With N12, we obtain for copper-site calcium in Cu2ZnI4 (I-42m) (site fraction 1/10) (remark: doubtful) a substitution energy of -0.88 eV. With optPBE-vdW, we obtain for indium-site cadmium (6-fold site) in brownmillerite barium indate (site fraction 1/8) (remark: doubtful: it includes the strain energy of another functional's geometry) a substitution energy of 2.32 eV. Calculations on copper-site gold (6-fold site) in SrPtCu4 (P-6m2) (site fraction 1/24) with MS1 (remark: doubtful: it includes the strain energy of another functional's geometry) yield a substitution energy of -0.61 eV. With r²SCAN, we obtain for copper-site lead in stannite-type Cu2ZnSiTe4 (site fraction 1/8) a substitution energy of 1.80 eV. Calculations on yttrium-site zirconium in YScB4 (P6/mmm) (site fraction 1/9) with PBEsol yield a substitution energy of -1.12 eV. With OFR2, we obtain for Tl substituting for Al in AuAl (P-31m) (1 in 18) (remark: doubtful: it includes the strain energy of another functional's geometry) a substitution energy of 1.57 eV. Calculations on tin-site cadmium in NiAuSnSb (P3m1) (site fraction 1/9) with r2SCAN+rVV10 (remark: doubtful) yield a substitution energy of 0.14 eV. With MS-PBEl, we obtain for phosphorus-site silicon (next to 1 Al and 3 Ga) in Ga2Al3N3P2 (R3m) (site fraction 1/8) (remark: doubtful: it includes the strain energy of another functional's geometry) a substitution energy of 1.71 eV. With AM05, we obtain for sulfur-site phosphorus (site 4 of 5) in Cd4Hg3S5Se2 (Cm) (site fraction 1/15) (remark: doubtful: it includes the strain energy of another functional's geometry) a substitution energy of 1.53 eV. Calculations on bismuth-site indium (6-fold site) in laitakarite (Bi4Se3) (site fraction 1/16) with PET-OMAD-S+D3(BJ) (machine-learned potential) yield a substitution energy of -0.33 eV. Calculations on Bi substituting for Si in Ti5Ge2Si (Fmmm) (1 in 4) with r²SCAN yield a substitution energy of 0.92 eV. Calculations on tellurium-site selenium (8-fold site) in Ni6GeTe2 (I4mm) (site fraction 1/8) with AM05 (remark: doubtful: it includes the strain energy of another functional's geometry) yield a substitution energy of -0.08 eV. With PET-OMAD-S (machine-learned potential), we obtain for potassium-site barium in KIBr6 (C2/m) (site fraction 1/4) a substitution energy of -2.77 eV. Calculations on bismuth-site tin in IrBiSe (P213) (site fraction 1/8) with HSE06 (remark: doubtful: it includes the strain energy of another functional's geometry) yield a substitution energy of 0.33 eV. With r²SCAN, we obtain for Sn substituting for Ga (12-fold site) in Zr3IrGa5 (P31m) (1 in 15) a substitution energy of 1.04 eV. Calculations on aluminum-site zinc in ordered CaGa0.5Al0.5 (Cmcm) (site fraction 1/8) with r²SCAN yield a substitution energy of 0.10 eV. Calculations on vanadium-site zirconium in CrV2S4 (P-1) (site fraction 1/8) with PBEsol yield a substitution energy of -0.57 eV. Calculations on Te substituting for S (site 1 of 2) in Sc4S3 (Cmmm) (1 in 12) with PET-OMAD-S (machine-learned potential) yield a substitution energy of 2.31 eV. Calculations on scandium-site lutetium in YScIn2N4 (C2/m) (site fraction 1/4) with HSE06 yield a substitution energy of 0.21 eV. Calculations on silver-site lithium in Mg4La5Ag (P4/mmm) (site fraction 1/4) with r²SCAN yield a substitution energy of 0.68 eV. Calculations on iodine-site chlorine in KHBrI (Pm) (site fraction 1/8) with rVV10 (remark: doubtful: it includes the strain energy of another functional's geometry) yield a substitution energy of -0.76 eV. Calculations on Mg substituting for In (next to 1 Al, 5 In and 8 Pd) in Pd4In3Al (P4/mmm) (1 in 12) with HSE06 yield a substitution energy of -0.56 eV. Calculations on indium-site tin (site 2 of 3) in In5GaSb6 (P1) (site fraction 1/15) with SevenNet-0 (machine-learned potential) yield a substitution energy of 0.29 eV. With PET-OMAD-S (machine-learned potential), we obtain for phosphorus-site tellurium (site 2 of 3) in In7P3As3Sb (Imm2) (site fraction 1/6) a substitution energy of 0.04 eV. Calculations on nitrogen-site arsenic in RbVN2 (Fd-3m) (site fraction 1/16) with PET-MAD-S 1.6 (machine-learned potential) (remark: doubtful: the cell's symmetry or starting geometry may have kept it from a lower structure) yield a substitution energy of 1.91 eV. Calculations on arsenic-site phosphorus (site 1 of 2) in Sc8GeAs5 (I-4) (site fraction 1/10) with PBEsol yield a substitution energy of -0.28 eV. Calculations on oxygen-site selenium (site 3 of 4) in hexagonal YGaO3 (P63cm) (site fraction 1/18) with SevenNet-l3i5 (machine-learned potential) yield a substitution energy of 4.03 eV. With PBEsol, we obtain for silicon-site zinc in RuPdGeSi (Pmn21) (site fraction 1/8) a substitution energy of 1.59 eV. With HSE06, we obtain for Al substituting for Ni in Ni3ZnSi2 (P6/mmm) (1 in 18) (remark: doubtful: it includes the strain energy of another functional's geometry) a substitution energy of 0.59 eV. With r²SCAN, we obtain for aluminum-site tin (7-fold site) in Sr3Au2Al7 (C2/m) (site fraction 1/21) a substitution energy of -0.10 eV. With PBEsol, we obtain for Br substituting for B in NiB (Cmcm) (1 in 12) a substitution energy of 6.39 eV. Calculations on P substituting for Te (site 7 of 8) in Hg10SSeTe8 (P1) (1 in 16) with HSE06 (remark: doubtful: it includes the strain energy of another functional's geometry) yield a substitution energy of 1.33 eV.